Computed values

crystal	case	method	remark	result
cation-codoped polar orthorhombic HfO2 containing Mg (3.12% of cation sites) and Ta (6.25% of cation sites)	cell relaxed to zero stress, single Hf29Ta2MgO64 SQS, all units switched together through Pbcm, oxygen penetrating the cation planes	r2SCAN+rVV10	-	volume per cation at the transition state 32.11 Å³; computed energy gap (at the transition state) 4.24 eV
Br/Nb(110) with 9.8 Br atoms nm⁻² adsorbed on the originally clean surface	reaction 1/2 Br2(g) → Br(surface), simulation cell with a 0.92 nm² cross-section parallel to the surface	rev-vdW-DF2//r2SCAN+rVV10	r2SCAN+rVV10 missed its lab check	average reaction energy from zero to this coverage -2.54 eV; ΔE_r averaged over the coverage interval starting at 6.5 nm⁻² and ending at this coverage -1.51 eV